formula  symmetry  system  functional  result
HfTiN2  R-3m  -  PBEsol+DMFT  largest persistent d-electron local moment in the paramagnet 0.117 μ_B; largest instantaneous d-electron local moment 1.447 μ_B; quasiparticle mass enhancement 1.171
Mo3VSeTe7  P3m1  -  PBEsol+DMFT  largest persistent d-electron local moment in the paramagnet 0.797 μ_B; largest instantaneous d-electron local moment 2.024 μ_B
Mn3N2  P4/mmm  -  PBEsol+DMFT  largest persistent d-electron local moment in the paramagnet 4.196 μ_B; largest instantaneous d-electron local moment 4.300 μ_B
BaPbNb2O6  P4/mmm  -  PBEsol+DMFT  largest persistent d-electron local moment in the paramagnet 0.207 μ_B; largest instantaneous d-electron local moment 1.490 μ_B; quasiparticle mass enhancement 1.241
CaIrNiP2  I-4m2  -  PBEsol+DMFT  largest persistent d-electron local moment in the paramagnet 0.114 μ_B; largest instantaneous d-electron local moment 0.971 μ_B; quasiparticle mass enhancement 1.146
IrRhZnAl  P-43m  -  PBEsol+DMFT  largest persistent d-electron local moment in the paramagnet 0.043 μ_B; largest instantaneous d-electron local moment 1.104 μ_B; quasiparticle mass enhancement 1.045
Cr3Se8  R-3  -  PBEsol+DMFT  largest persistent d-electron local moment in the paramagnet 3.034 μ_B; largest instantaneous d-electron local moment 3.302 μ_B
L21 Co2FeAl  -  Mn-on-Co substitution, on 1 of 16 sublattice sites  PBEsol+DMFT  largest persistent d-electron local moment in the paramagnet 2.555 μ_B; largest instantaneous d-electron local moment 2.860 μ_B
baddeleyite-type TiO2  P21/c  Fe substituting for Ti, 1 in 16  PBEsol+DMFT  largest persistent d-electron local moment in the paramagnet 3.807 μ_B; largest instantaneous d-electron local moment 3.927 μ_B
SrMn2Sb2  P-3m1  Si substituting for Sb, 1 in 12  PBEsol+DMFT  largest persistent d-electron local moment in the paramagnet 4.728 μ_B; largest instantaneous d-electron local moment 4.758 μ_B
BaCaCoNaN  Imma  -  PBEsol+DMFT  largest persistent d-electron local moment in the paramagnet 0.427 μ_B; largest instantaneous d-electron local moment 1.527 μ_B; quasiparticle mass enhancement 1.432
Y6MnAs2  P-62m  (10-10) surface, 20.2 Å thick  PBEsol+DMFT  largest persistent d-electron local moment in the paramagnet 1.835 μ_B; largest instantaneous d-electron local moment 2.808 μ_B; quasiparticle mass enhancement 1.365